Computed values

At the r2SCAN level, Y4Cd4Al3Ga (Imm2) shows a mean distance from Ga to its 3 nearest neighbours of 2.695 Å. At the PET-OMAD-S (machine-learned potential) level, a (010) slab of MgCd₂S₃ (No. 36) (thickness t = 7.1 Å) shows a surface energy of 0.4 J/m2.